First-principles data

r2SCAN gives MgNb2O6 (Pbcn) a size of the Nb NMR quadrupolar coupling C_Q of 58.7 MHz and a frequency of the uppermost Nb NQR line of 9.73 MHz.

r2SCAN gives Ir2TiHfCa (I-4m2, No. 119) a size of the Hf NMR quadrupolar coupling C_Q of 1394 MHz, a frequency of the uppermost Hf NQR line of 299 MHz, an electric field gradient V_zz at Ti of 2.92 ×10²¹ V/m², a η of the EFG at Ti of 0.00, a size of the Ti NMR quadrupolar coupling C_Q of 17.4 MHz and a frequency of the uppermost Ti NQR line of 3.74 MHz.

r2SCAN gives SrNi4P3 (P4/mmm) a size of the Ni NMR quadrupolar coupling C_Q of 6.01 MHz and a frequency of the uppermost Ni NQR line of 3.02 MHz.

r2SCAN predicts that GaAuMn2 (P4/mmm, No. 123) has a size of the Ga NMR quadrupolar coupling C_Q of 20.1 MHz and a frequency of the uppermost Ga NQR line of 10.0 MHz.

r2SCAN gives Ag4Pd2Ca (I4/mmm, No. 139) a size of the Pd NMR quadrupolar coupling C_Q of 59.6 MHz, a frequency of the uppermost Pd NQR line of 17.9 MHz, an electric field gradient V_zz at Ag of 9.82 ×10²¹ V/m² and a η of the EFG at Ag of 0.89.

r2SCAN+rVV10 gives HfMnTe4 (P2/m, No. 10) a size of the Hf NMR quadrupolar coupling C_Q of 599 MHz and a frequency of the uppermost Hf NQR line of 116 MHz.

r2SCAN predicts that Ga6ZnHf (P4/mmm, No. 123) has a size of the Zn NMR quadrupolar coupling C_Q of 8.01 MHz and a frequency of the uppermost Zn NQR line of 2.40 MHz.

r2SCAN+rVV10 predicts that TiGeTe4 (Cmc21, No. 36) has a size of the Ge NMR quadrupolar coupling C_Q of 52.0 MHz and a frequency of the uppermost Ge NQR line of 8.57 MHz.

r2SCAN predicts that ThK2Si3O9 (P63/m, No. 176) has a size of the Th NMR quadrupolar coupling C_Q of 457 MHz, a frequency of the uppermost Th NQR line of 137 MHz, an electric field gradient V_zz at Si of 3.00 ×10²¹ V/m² and a η of the EFG at Si of 0.91.

r2SCAN predicts that Gd(SO4)F (Pnma) has a size of the S NMR quadrupolar coupling C_Q of 3.11 MHz, a frequency of the uppermost S NQR line of 1.68 MHz, an electric field gradient V_zz at F of 5.12 ×10²¹ V/m² and a η of the EFG at F of 0.71.

r2SCAN predicts that Cu6CeO8Br (Fm-3m, No. 225) has a size of the O NMR quadrupolar coupling C_Q of 5.93 MHz, a frequency of the uppermost O NQR line of 1.77 MHz, an electric field gradient V_zz at Br of -0.66 ×10²¹ V/m², a η of the EFG at Br of 0.00, a size of the Br NMR quadrupolar coupling C_Q of 4.95 MHz and a frequency of the uppermost Br NQR line of 2.47 MHz.

r2SCAN gives BaGaH4I (C2/m) a size of the Ga NMR quadrupolar coupling C_Q of 22.0 MHz, a frequency of the uppermost Ga NQR line of 11.5 MHz, an electric field gradient V_zz at I of -8.31 ×10²¹ V/m², a η of the EFG at I of 0.31, a size of the I NMR quadrupolar coupling C_Q of 138 MHz and a frequency of the uppermost I NQR line of 40.7 MHz.

r2SCAN+U gives NiCuTeO6 (P42nm, No. 102) a size of the Ni NMR quadrupolar coupling C_Q of 21.1 MHz, a frequency of the uppermost Ni NQR line of 10.6 MHz, an electric field gradient V_zz at Te of -5.09 ×10²¹ V/m² and a η of the EFG at Te of 0.66.

r2SCAN predicts that NaCuC2 (P4/mmm) has a size of the Cu NMR quadrupolar coupling C_Q of 96.7 MHz, a frequency of the uppermost Cu NQR line of 48.4 MHz, an electric field gradient V_zz at C of -5.08 ×10²¹ V/m² and a η of the EFG at C of 0.00.

r2SCAN predicts that CuMg2N (Cmcm, No. 63) has a size of the N NMR quadrupolar coupling C_Q of 1.29 MHz and a frequency of the uppermost N NQR line of 1.10 MHz.

r2SCAN+rVV10 gives Sr5Sb3Br (P63/mcm) a size of the Br NMR quadrupolar coupling C_Q of 13.1 MHz and a frequency of the uppermost Br NQR line of 6.53 MHz.

r2SCAN gives FeVHf (Imma, No. 74) a size of the V NMR quadrupolar coupling C_Q of 1.45 MHz, a frequency of the uppermost V NQR line of 0.310 MHz, an electric field gradient V_zz at Fe of -1.30 ×10²¹ V/m² and a η of the EFG at Fe of 0.35.

r2SCAN gives Zr4Zn (I4/m) a size of the Zn NMR quadrupolar coupling C_Q of 2.05 MHz and a frequency of the uppermost Zn NQR line of 0.616 MHz.

r2SCAN+rVV10 predicts that C6H6BrClKNO3S (P21/c, No. 14) has a size of the Cl NMR quadrupolar coupling C_Q of 68.9 MHz and a frequency of the uppermost Cl NQR line of 34.5 MHz.

r2SCAN predicts that K2NaIrO4 (I-4) has a size of the O NMR quadrupolar coupling C_Q of 1.70 MHz and a frequency of the uppermost O NQR line of 0.485 MHz.

r2SCAN gives Mg2Al3MoS8 (R-3m) a size of the Al NMR quadrupolar coupling C_Q of 0.928 MHz, a frequency of the uppermost Al NQR line of 0.248 MHz, an electric field gradient V_zz at Mo of -2.17 ×10²¹ V/m², a η of the EFG at Mo of 0.00, a size of the Mo NMR quadrupolar coupling C_Q of 1.15 MHz and a frequency of the uppermost Mo NQR line of 0.346 MHz.

r2SCAN+rVV10 gives C10H12CoN2O6S (C2/c, No. 15) a size of the Co NMR quadrupolar coupling C_Q of 138 MHz, a frequency of the uppermost Co NQR line of 29.1 MHz, an electric field gradient V_zz at S of -0.81 ×10²¹ V/m², a η of the EFG at S of 0.34, a size of the S NMR quadrupolar coupling C_Q of 1.35 MHz and a frequency of the uppermost S NQR line of 0.689 MHz.

r2SCAN predicts that Ga2In5Mg (I4/mmm, No. 139) has a size of the Ga NMR quadrupolar coupling C_Q of 4.35 MHz and a frequency of the uppermost Ga NQR line of 2.18 MHz.

r2SCAN+rVV10 predicts that GaKCs2As2 (Ibam, No. 72) has a size of the K NMR quadrupolar coupling C_Q of 5.31 MHz, a frequency of the uppermost K NQR line of 2.82 MHz, an electric field gradient V_zz at Ga of -0.73 ×10²¹ V/m², a η of the EFG at Ga of 0.98, a size of the Ga NMR quadrupolar coupling C_Q of 3.01 MHz and a frequency of the uppermost Ga NQR line of 1.73 MHz.

r2SCAN+U predicts that TiCoMg30O32 (P4/mmm, No. 123) has a size of the Ti NMR quadrupolar coupling C_Q of 13.7 MHz and a frequency of the uppermost Ti NQR line of 2.94 MHz.

r2SCAN predicts that PaYbSr2O6 (R-3m, No. 166) has a size of the O NMR quadrupolar coupling C_Q of 1.54 MHz and a frequency of the uppermost O NQR line of 0.458 MHz.

r2SCAN predicts that Au5MgBaSi2 (P4/mmm, No. 123) has a size of the Mg NMR quadrupolar coupling C_Q of 0.500 MHz, a frequency of the uppermost Mg NQR line of 0.150 MHz, an electric field gradient V_zz at Si of -0.66 ×10²¹ V/m² and a η of the EFG at Si of 0.00.

r2SCAN predicts that NiNbGe (Pnma, No. 62) has a size of the Ni NMR quadrupolar coupling C_Q of 8.12 MHz, a frequency of the uppermost Ni NQR line of 4.10 MHz, an electric field gradient V_zz at Ge of 4.48 ×10²¹ V/m², a η of the EFG at Ge of 0.03, a size of the Ge NMR quadrupolar coupling C_Q of 21.2 MHz and a frequency of the uppermost Ge NQR line of 3.54 MHz.

r2SCAN predicts that Pb3Pt3EuLa2 (Amm2, No. 38) has a size of the Eu NMR quadrupolar coupling C_Q of 59.5 MHz and a frequency of the uppermost Eu NQR line of 17.6 MHz.

r2SCAN predicts that Na2GaF5 (Cmcm) has a size of the Ga NMR quadrupolar coupling C_Q of 30.2 MHz and a frequency of the uppermost Ga NQR line of 15.2 MHz.

r2SCAN+U gives VK2CsF6 (P21/c, No. 14) a size of the K NMR quadrupolar coupling C_Q of 2.61 MHz, a frequency of the uppermost K NQR line of 1.48 MHz, an electric field gradient V_zz at V of 8.64 ×10²¹ V/m², a η of the EFG at V of 0.14, a size of the V NMR quadrupolar coupling C_Q of 10.9 MHz and a frequency of the uppermost V NQR line of 2.32 MHz.

r2SCAN gives Cr4CaC4 (I4/m, No. 87) a size of the Cr NMR quadrupolar coupling C_Q of 4.13 MHz, a frequency of the uppermost Cr NQR line of 2.07 MHz, an electric field gradient V_zz at C of 1.72 ×10²¹ V/m² and a η of the EFG at C of 0.45.